Crystal & Symmetry & Theory & Static permittivity behind the polarons & Mean energy of the longitudinal polar phonons [meV] \\
\hline
NaTa$_3$O$_8$ & Ibam, No. 72 & r2SCAN & 42.4 & 72 \\
Mg2GeO4 & Fd-3m & r²SCAN+rVV10 & 7.9 & 87 \\
Sb$_2$Se$_2$S & Pnma, No. 62 & r²SCAN+rVV10 & 60.8 & 20 \\